{"formula": "Ga2Sr3O6", "sg": "I4/mmm", "case": "element: Ga", "xc": "an NMR calculation (GIPAW in r2SCAN-L)", "maximum NMR shielding span over all gallium-71 sites [ppm]": 252}